{"formula": "pristine ruthenium (0001) substrate", "case": "surface Ru atom (bonded to 9 Ru, and to O of the adsorbate; 0.1 Å above the adsorbate-free surface's top heavy atom; one of 3 alike) beside adsorbed atomic O, areal coverage of 0.99 per square nanometer", "xc": "r2SCAN ΔSCF on r2SCAN+rVV10 geometries", "ruthenium 3d5/2 electron binding energy below the Fermi level after calibration against a single experimental peak [eV]": 279.98, "Ru 3d5/2 CLS relative to the substrate component [eV]": -0.01, "initial-state contribution to the Ru 3d5/2 core-level shift relative to the substrate peak [eV]": 0.07, "final-state contribution to the Ru 3d5/2 core-level shift relative to the substrate peak [eV]": -0.08}